Calculated properties

According to r²SCAN, TaNb6In (space group Pm-3) has a cell parameter a of 5.289 Å.

At the MS2 level, tetragonal Sr4Sb2O (space group I4mm, No. 107) shows an electron effective mass m* of 0.24 m₀.

At the r²SCAN level, orthorhombic Ca2Ir3NiGe4 (space group C222, No. 21) shows a cell parameter a of 5.853 Å, a b-axis lattice constant of 5.859 Å and a c of 10.29 Å.

At the PET-OMat-S (machine-learned potential) level, Mg5Sn2 (space group Ibam) shows a V/N of 23.7 Å³/atom.

At the r²SCAN level, substitutional Hf on the vanadium site in tetragonal V4Cr3Ir (space group P4/mmm, No. 123) (1 in 16) shows a DOS within ~0.4 eV of E_F of 0.592 states/eV per atom.

At the PBEsol level, orthorhombic Y2Ge3 (space group Immm, No. 71) shows a V/N of 21.1 Å³/atom.

At the PBEsol level, tetragonal Ti2MoAl (space group P4/mmm, No. 123) shows a formation energy per atom of -0.35 eV per atom.

According to SevenNet-l3i5 (machine-learned potential), substitutional As on the Ge site (9-fold site) in monoclinic Sr2Au2Ge3 (space group P21/m, No. 11) (1 in 12) has a substitution energy E_sub of -0.29 eV.

According to HSE06, monoclinic Ga5AlPAs5 (space group Cm, No. 8) has a calculated largest energy gap near the Fermi level of 1.708 eV and a calculated E_gap (HOMO-LUMO) of 1.708 eV.

At the r²SCAN level, the (110) surface of Ta5W4Al (space group P4/mmm) (9.2 Å film) shows a mean nearest-neighbour distance of 2.702 Å, an extent of the slab's atomic coordinates along the surface normal of 7.900 Å and a smallest interatomic separation of 2.632 Å.

According to HSE06, a neutral N vacancy (site 1 of 3) in In3Al2N5 (space group R-3m) (70-atom cell, from the pure elements) (remark: doubtful: it includes the strain energy of another functional's geometry) has an energy of formation of 3.00 eV.

According to HSE06, the (110) facet of tetragonal Cs4TlCl5 (space group I4, No. 79) (7.6 Å film) has a calculated VBM–CBM gap of 4.94 eV.

At the r²SCAN level, the (11-20) facet of trigonal RuAgCu2 (space group P3m1, No. 156) (5.3 Å film) shows a net magnetization of 0.10 μ_B/atom.

At the r²SCAN+SOC level, La substituting for Ba in Ba2ScPd4Sb3 (space group C222) (1 in 6) (remark: doubtful: it includes the strain energy of another functional's geometry) shows a substitution energy E_sub of -0.55 eV.

According to r²SCAN, monoclinic Cu4Si2Se5S (space group Cm, No. 8) has a directionally averaged hole effective mass (harmonic mean) of 0.671 m₀ and a Cu2SiS3–Cu2SiSe3 mixing energy (Cmc21 endmembers as reference) of 9.365 meV per atom.

According to PBEsol, the (100) facet of orthorhombic SrHN (space group Cmcm, No. 63) (12.9 Å film) has a calculated minimum direct energy gap of 0.845 eV.

According to HSE03, the (010) facet of monoclinic Ru3Pt2Ni (space group Cm, No. 8) (6.8 Å film) has a net magnetization of 0.74 μ_B/atom.

According to r²SCAN+rVV10, the (010) facet of orthorhombic Tl2HgSe2 (space group Pbam, No. 55) (5.7 Å film) has an ionization potential of 5.01 eV.

According to vdW-DF2, orthorhombic Zr2PtSi2 (space group Immm, No. 71) has a DOS within ~0.4 eV of E_F of 0.570 states/eV per atom.

At the HSE06 level, the (100) facet of tetragonal Pt7ZnSi2 (space group I4/mmm, No. 139) (7.9 Å film) shows a DOS within ~0.2 eV of E_F of 0.398 states/eV per atom.

According to PET-OMat-S (machine-learned potential), cubic ScZrRh2 (space group Fm-3m, No. 225) (remark: without LO-TO splitting) has a top zone-centre optical mode of 235 cm⁻¹.

At the vdW-DF2 level, the (100) facet of orthorhombic Sc2Co2Zn (space group Immm, No. 71) (9.8 Å film) (remark: doubtful: it includes the strain energy of another functional's geometry) shows a γ_surf of 1.57 J/m^2.

According to HSE06, Nb substituting for Zr in Zr2PdAl3 (space group R-3m) (1 in 8) has a substitution energy E_sub of 0.46 eV.

At the r²SCAN level, a neutral missing As atom (site 2 of 2) in orthorhombic Rb2Cd5As4 (space group Cmcm, No. 63) (44-atom cell, from the pure elements) shows an energy of formation of 2.35 eV.

According to SCAN0, substitutional P on the S site in tetragonal ordered Rb1.5K0.5S (space group P-4m2, No. 115) (1 in 8) has a calculated E_gap (HOMO-LUMO) of 2.413 eV and a total spin moment per cell of 1 μB.

According to r²SCAN+rVV10, a neutral Co-on-Ti antisite (site 2 of 3) in Ti3Nb3Co7 (space group R3m) (52-atom cell, from the pure elements) (remark: doubtful: it includes the strain energy of another functional's geometry) has an energy of formation of 0.64 eV.

According to PBEsol, the (010) surface of LaVOSe2 (space group C2/m) (3.9 Å film) has a DOS within ~0.2 eV of E_F of 0.318 states/eV per atom, a DOS spin polarization near E_F of 99.97 % and a largest single-site spin moment (m_max) of 1.783 μB.

At the MACE-MPA-0 (machine-learned potential) level, tetragonal AuTlS2 (space group P4/mbm, No. 127) shows a B_0 of 21 GPa.

According to r²SCAN, the (110) facet of tetragonal Mg4ZnSn3 (space group P4/mmm, No. 123) (6.8 Å film) has an electron work function of 3.95 eV.

At the HSE03 level, tetragonal TaW2Mo2Si10 (space group I4/mmm, No. 139) shows a DOS within ~0.4 eV of E_F of 0.136 states/eV per atom.

According to HSE06, neutral antisite W on the Pt sublattice (site 2 of 5) in tetragonal WPt14Pd (space group P4/mmm, No. 123) (32-atom cell) has a DOS within ~0.4 eV of E_F of 0.818 states/eV per atom.

At the r²SCAN level, a neutral missing S atom (site 2 of 2) in orthorhombic ordered PbS0.8Te0.2 (space group Immm, No. 71) (30-atom cell, from the pure elements) shows an energy of formation of 2.51 eV.